Calculated properties

DFT (LDA) gives a (100) film of AuCu2In4 (about 11 Å thick (on the ordered crystal's own axes), with Sn for the outermost In) a WF of 4.63 eV.
rVV10 predicts that V substituting for Mn in MnTe2 [P-3m1] (1 in 9) has a lattice parameter a of 3.908 Å, a c-axis lattice parameter of 6.085 Å, an average nearest-neighbor distance at the 6-coordinate dopant site of 2.740 Å and a volumetric strain based on volume per atom of 0.239 %.